Calculations on the initial uptake of Mo(CO)6 after the inhibitor 1,3-dimethylimidazol-2-ylidene (100 Pa; a layer with a one-molecule gap in each cell wherever it stays) on adsorbate-free Mo(110) against non-crystalline Si3N4 with 4.3 NH2 and 4.3 NH per square nanometre (P_prec = 10 Pa) with transition-state theory on r²SCAN+rVV10 (no better than guessing on published processes) (remark: this method missed its lab check on sticking probabilities; first steps on ideal surfaces, not a film's selectivity; one patch of a glass that a learned potential made; the slab has a lower form; this approach missed its lab check on selectivity; uptake on Mo(110) is rough) yield a log10 of the uptake rate on Mo(110) over that on Si3N4 (150 °C) of 11.8, a log10 of the uptake rate on Mo(110) over that on Si3N4 (250 °C) of 10.3 and a log10 of the uptake rate on Mo(110) over that on Si3N4 (350 °C) of 9.3.